Simulation summary

We ran DFT-PBE on CdLa2Si (010) (space group No. 38) (slab thickness = 4.5 Å) and found that its average nearest-neighbor distance is 2.876 angstrom, its separation of the film's two opposite outermost atomic planes is 2.770 angstrom and its shortest interatomic distance is 2.766 angstrom.

We ran DFT-PBEsol on a (010) film of CsRb (about 13 Å thick (on the ordered crystal's own axes), with Ba for the outermost Cs) and found that its average nearest-neighbor distance is 4.690 angstrom, its vertical height h between the lowest and highest atoms is 8.291 angstrom and its dNN between a substituted site and the rest of the film is 4.627 angstrom.

When GePdPtSi (010) (space group No. 26) (slab thickness = 18.3 Å) is calculated with DFT-r2SCAN, the average nearest-neighbor distance is 2.445 angstrom, the separation of the film's two opposite outermost atomic planes is 17.11 angstrom and the shortest interatomic distance is 2.357 angstrom.

We ran rev-vdW-DF2 on a freestanding sheet of rhombohedral germanium monoselenide (space group No. 160) (3L) and found that its average nearest-neighbor distance is 2.585 angstrom, its vertical height h between the lowest and highest atoms is 9.320 angstrom and its avg. interlayer spacing is 3.957 angstrom.